Rb4HCl3 in #123 (biaxial ε∥ = -1%, (100) plane) was studied in PBE0@PBE, where its calculated E_gap equals 5.1 eV. Within MEAM (force field), NiCu3 in #47 (biaxial ε∥ = -3.6%, (001) plane) is found to have a V/N of 11 Å3/atom. Within optB88-vdW, ordered Ge0.3Si0.7 in #119 (remark: doubtful: it includes the strain energy of another functional's geometry) is found to have a ΔHf of 0.0 eV/atom. rock-salt GaAs in Fm-3m was studied in GFN1-xTB (tight binding), where its Voigt–Reuss–Hill shear modulus equals 23.87 GPa, its aggregate Young's modulus Y (VRH) equals 64.11 GPa, its C11 equals 119.7 GPa, its C12 equals 42.29 GPa, its C44 equals 17.08 GPa and its polycrystalline Poisson's ratio ν (Hill average) equals 0.343. When GaAs (F-43m) is measured, the shear modulus is 48.7 GPa and the Young's modulus is 124 GPa. When GaAs (sphalerite, F-43m) is measured, the Poisson's ratio is 0.29.